Computed values

compound  space group  case  theory  remark  result
Ga6PSb5  #25  neutral interstitial antimony, calculated in a cell of 24 atoms  LDA  -  calculated energy gap between occupied and unoccupied states 0.000 eV
Ga2Al6As5Sb3  Cm  neutral Ga vacancy (next to 2 As and 2 Sb), 32-atom cell  LDA  -  calculated energy gap between occupied and unoccupied states 0.000 eV
Pb6Sn2Se2AsTe5  #8  well-separated dopants  PBEsol  -  calculated energy gap between occupied and unoccupied states 0.000 eV; calculated maximum gap around the Fermi energy 0.367 eV
ordered Si0.5Ge0.25Sn0.25  #40  substitutional carbon on the germanium site, site fraction 1/8  HSE06  -  calculated energy gap between occupied and unoccupied states 0.000 eV
Sn2Ge5Si5  #115  neutral germanium-on-silicon antisite defect (next to 4 Sn), calculated in a cell of 48 atoms  AM05  -  calculated energy gap between occupied and unoccupied states 0.186 eV
ordered Sn0.5Ge0.5Se0.25Te0.75  #160  neutral selenium-on-tin antisite defect (3-fold site), calculated in a cell of 32 atoms  HSE06  -  calculated energy gap between occupied and unoccupied states 0.000 eV
PbGe2F6  #12  neutral fluorine vacancy (site 1 of 2), calculated in a cell of 36 atoms  HLE17  -  calculated energy gap between occupied and unoccupied states 1.705 eV
ordered Hg0.875Zn0.125Te  #38  substitutional gold on the mercury site (site 2 of 4), site fraction 1/14  PBEsol  -  calculated energy gap between occupied and unoccupied states 0.000 eV
K2MnGeF6  #148  substitutional aluminum on the germanium site, site fraction 1/4  PBEsol  doubtful  calculated energy gap between occupied and unoccupied states 0.000 eV
K2Cu3Ge5O14  #2  substitutional gallium on the germanium site (site 3 of 3), site fraction 1/5  HSE06  -  calculated energy gap between occupied and unoccupied states 1.221 eV; net μ_spin per cell 2 μB; maximum local spin moment 0.749 μB
MgZn6Se7  #160  neutral hydrogen interstitial defect, calculated in a cell of 42 atoms  HSE06  -  calculated energy gap between occupied and unoccupied states 0.000 eV
ordered Hg0.375Zn0.625S0.5Te0.5  #6  neutral interstitial mercury, calculated in a cell of 32 atoms  rev-vdW-DF2  -  calculated energy gap between occupied and unoccupied states 0.000 eV
HfSn2PtS8  #156  neutral tin vacancy (site 1 of 2), calculated in a cell of 36 atoms  rVV10  -  calculated energy gap between occupied and unoccupied states 0.000 eV
ringwoodite (Mg2SiO4)  -  substitutional antimony on the magnesium site, site fraction 1/16  HSE06  -  calculated energy gap between occupied and unoccupied states 1.779 eV; net μ_spin per cell 1 μB; maximum local spin moment 0.193 μB
Sr2PbO4-type Cd2SnO4  -  substitutional chlorine on the oxygen site (5-fold site), site fraction 1/16  LDA  -  calculated energy gap between occupied and unoccupied states 0.000 eV
ordered NbGa1.5Al1.5  #115  substitutional tungsten on the niobium site, site fraction 1/8  HSE06  -  calculated energy gap between occupied and unoccupied states 0.000 eV